Simulation summary

PBEsol run on clean Ir(111) surface, band of the rock of CH3 bonded to N (the 2nd highest in wavenumber of 4 such; one mode per cell) at the reacting site after the step Hf(NMe2)4 → Hf(NMe2)3* + NMe2*, cell covering 1.0 square nanometres (remark: not checked against measurements; the product may have lower forms) finished: integrated IR absorption intensity per cell, polarised along the surface normal = 0.3 km/mol
PBEsol run on amorphous InGaZnO4 with 6.9 OH per nm², band of the antisymmetric deformation of CH3 bonded to Sn (4 modes per cell) at the reacting site after the step O-SnMe3* + H2O → O-SnMe2(OH)* + CH4 (earlier: SnMe4 binds at O-H and loses Me as CH4), 1.2 nm² cell (remark: not checked against measurements; one small patch, and a learned potential made the glass; another conformer than in r2SCAN+rVV10; the product may have lower forms; rough, from few k-points) finished: in-plane IR intensity per cell (x + y) = 7.9 km/mol
DD-PBE0 on HSE06 geometries run on diamond cubic Si, Bi_Si-V_Si pair, charge 0, spin 1/2, about Cs symmetry, nucleus: Si with 3 Si at 2.34 to 2.36 Å, with the most spin, mean of 2 alike (remark: the ground state is unsure; may be spin-contaminated; the isotropic part lacks core polarization) finished: isotropic part of the ²⁹Si hyperfine tensor = -236 MHz, ²⁹Si anisotropic hyperfine parameter b (with A∥ = a + 2b) = -42.2 MHz
r²SCAN ΔSCF on r²SCAN+rVV10 geometries run on clean α-Al2O3(0001), C atom (bonded to 3 H and N; one of 4 alike) of intact adsorbed SiH2(NMe2)2, adsorbed at a surface density of 0.73 × 10¹⁴ per cm² (remark: its lab check passed, but had no case like this; partly dissociated, with a bond stretched by over 18%; a bond of the surface opens) finished: C 1s binding energy (referenced to the vacuum level of the adsorbate-free surface, calibrated to one measured line) = 290.73 eV
r²SCAN+rVV10//rev-vdW-DF2 run on reaction SiCH3* → CH3* + Si* on Co/Si-terminated CoSi(100) precovered with 6.8 N per nm², 1.17 nm² of surface per periodic cell (remark: the same calculation in rev-vdW-DF2 missed its lab check on clean surfaces' barriers; the layer has a lower arrangement that the search missed; the surface itself rearranges; counts from the reactant's rearranged layer; may include a further rebuilding of the surface; the slab's lower magnetic state isn't used) finished: ΔETS relative to the clean surface (gas-phase reference for both) = 0.05 eV
r²SCAN ΔSCF on r²SCAN+rVV10 geometries run on aminated monoclinic HfO2(001), with 3.8 bridging NH2 and 3.8 bridging OH per nm², C atom (bonded to 3 H and C; C-C 1.50 Å) of intact adsorbed acetylacetone (enol), coverage 0.95 per nm² (remark: not checked against measurements; the surface is metastable, as it has a lower form; at best metastable, as a reacted form is lower) finished: ΔEB(C 1s) relative to C bound to 3 H and C (non-H neighbor at 1.50 Å) in the free Hacac molecule = -0.61 eV, initial-state part of the C 1s shift (relative to C bonded to 3 H and C in gaseous Hacac, 1.50 Å from its heavy neighbour) = 0.56 eV, final-state (screening) part of the C 1s shift (relative to C bonded to 3 H and C in gaseous Hacac, 1.50 Å from its heavy neighbour) = -1.17 eV
harmonic transition-state theory on optB88-vdW//rev-vdW-DF2 run on elementary step CH3NH* → CH3N* + H* at the Al/Ru-terminated (110) surface of RuAl (remark: the same calculation in rev-vdW-DF2 missed its lab check on barriers) finished: log10 k_fwd (s⁻¹) at 200 °C = 7.9, log10 k_fwd (s⁻¹) at 300 °C = 8.9, log10 k_fwd (s⁻¹) at 400 °C = 9.5, 300 °C reverse rate constant per site at unit coverages, log10(k/s⁻¹) = 0.9
r²SCAN+rVV10 run on dried amorphous SiO2 with strained, exposed Si sites and 1.4 free OH/nm², band of the bend of OH bonded to Si (one mode per cell) at the reacting site before the step O-H* + HfCl4 → O-HfCl3* + HCl, cell covering 1.5 square nanometres (remark: not checked against measurements; one small patch, and a learned potential made the glass) finished: integrated IR absorption intensity per cell, polarised along the surface normal = 54 km/mol
r²SCAN on HSE06 geometries run on 2H-AlN, B_Al-Li_Al pair, q = -1, S = 1/2, approximately C1 symmetry finished: combined contribution of all aluminum atoms to the net spin magnetisation = 0.01 electrons, combined contribution of all boron atoms to the net spin magnetisation = -0.02 electrons, combined contribution of all lithium atoms to the net spin magnetisation = 0.02 electrons, combined contribution of all nitrogen atoms to the net spin magnetisation = 0.99 electrons
rev-vdW-DF2 run on atomic H adsorbed on Si-terminated tetragonal MoSi2(112) precovered with 7.3 H per nm², 1.65 nm² of surface per periodic cell (remark: this method missed its lab check on clean surfaces; the clean surface's cell may differ in width) finished: change in adsorption energy relative to the clean surface (positive = weaker binding) = 0.23 eV
RPBE//rev-vdW-DF2 run on decomposition of Al(CH3)2* to Al(CH3)* + CH3* on the (110) face of RhAl terminated by both aluminum and rhodium and carrying 9.9 Al adatoms per square nanometer, 1.01 nm² of surface per periodic cell (remark: this method puts whole depositions too far uphill) finished: energy change of the surface reaction, each species adsorbed on its own = -1.20 eV
optB88-vdW//rev-vdW-DF2 run on reaction Co(iPr-dad)2* → Co(iPr-dad)* + iPr-dad* on Si-terminated CoSi2(111) precovered with 16.1 Si per nm², 1.49 nm² cell, iPr-dad: 1,4-diisopropyl-1,4-diazabutadiene (remark: the same calculation in rev-vdW-DF2 missed its lab check on clean surfaces' barriers; the surface itself rearranges; only an estimate, as no saddle converged) finished: intrinsic activation energy of the surface step, from the adsorbed reactant = 1.51 eV, apparent activation energy relative to the gas-phase reactant = -0.29 eV